DFT results

Ca2AuGe2 (C2/m), titanium-on-calcium substitution (11-fold site), 1-in-12 replacement by hybrid DFT (HSE06) → density of states within about 0.4 eV of the Fermi energy 0.218 states/eV per atom
ScFeAl2 (P4/mmm) by DFT-PBEsol (remark: doubtful: it relaxed to a cell whose proportions differ from the given one's by over 8%; without LO-TO splitting) → highest Γ-point phonon frequency 379 cm⁻¹
Sr4OCl6 (P63mc), K substituting for Sr (10-fold site), 1 in 16 by DFT (LDA) → total spin moment m_s of the cell 1 μ_B, maximum spin magnetic moment on a single atom 0.696 μ_B
K2CdO2 (Pbcn), (0 1 0) face, slab thickness = 12.3 Å by hybrid DFT (HSE06) → surface energy σ 0.59 J/m2
Ti3C2N (C2/m), zirconium-on-titanium substitution (site 2 of 2), 1-in-15 replacement by r2SCAN+D3(BJ)-ATM+SOC → density of states within about 0.4 eV of the Fermi energy 0.253 states/eV per atom
SrLa2AlO (P2/m) by DFT-PBEsol → density of states within about 0.4 eV of the Fermi energy 0.569 states/eV per atom
BaTa2As2O11 (R-3m), germanium-on-arsenic substitution, Ge doping level: 12.5% by hybrid DFT (HSE06) → calculated width of the largest electronic gap close to E_F 3.772 eV, calculated HOMO-LUMO energy gap ΔE_HL 0.000 eV, total spin moment m_s of the cell 1 μ_B
Heusler TiCo2Al (Fm-3m), Ta substituting for Co, 12.5% Ta by PBEsol+DMFT → max. long-lived d moment (PM state) 0.418 μ_B, maximum instantaneous local moment of a d shell 1.591 μ_B
Ge2Sb4STe7 (Cm) by hybrid DFT (HSE06) → calculated HOMO-LUMO energy gap ΔE_HL 0.124 eV
Cs2NaTiCl6, (110) film, about 11 Å thick, with I for the outermost Cl by DFT (r2SCAN) → total magnetic moment per atom 0.10 μ_B/atom
TaWMo4Al2 (R-3m) by SOGGA → calculated bandgap energy 0.00 eV
Mg4FeRh5 (P4/mmm), (1 0 1) face, slab thickness = 6.0 Å by hybrid DFT (HSE06) (remark: doubtful: it includes the strain energy of another functional's geometry) → surface energy σ 2.02 J/m2